ordered GeS0.5Te0.5 in Cm, monoclinic, under biaxial strain of -1% in the (001) plane; SevenNet-0 (machine-learned potential); E_strained − E_unstrained 0.442 meV per atom; average in-plane stress (σxx + σyy)/2 (tensile > 0) -0.233 GPa